The band of the O-H stretch of weakly hydrogen-bonded OH bonded to Si (3 modes per cell) at the reacting site after the step O-SiMe3* + Al2Me6 → O-Al2Me5* + SiMe4 (earlier: SiMe3(NMe2) binds at O-H and loses NMe2 as HNMe2) on alpha-cristobalite SiO₂ (101) surface carrying 4.9 × 10¹⁴ single silanols/cm² (computational cell 1.6 nm² in area) was studied in r2SCAN+rVV10 (remark: such values missed their lab check in r2SCAN+rVV10; the product may have lower forms; rough for a hydrogen-bonded group), where its anharmonic frequency (Morse estimate) equals 3522 1/cm.